Crystal, Symmetry, Functional, Theoretical gap of one spin [eV]
tetragonal Co3CrN4, #121, DFT-HSE06, 0.46